Simulation summary

compound  case  method  remark  result
otherwise H-covered 4H-SiC(0001)  reaction BH2* → BH* + H* (decomposition of an adsorbed fragment; the group's H moves to a surface Si atom that is two bonds from its site) at two neighbouring top atoms (Si-BH2 and bare Si), 0.98 nm² cell  HSE06-D3(BJ)//r2SCAN+rVV10  not checked against measurements  reaction energy 0.42 eV
reaction CH3CH2CH2CH3* → CH3CH2CH2CH2* + H* on Si-terminated ZrSi2(021) (axes c < a < b)  -  rev-vdW-DF2  not checked against measurements  reaction energy at infinite separation of the adsorbed species -0.77 eV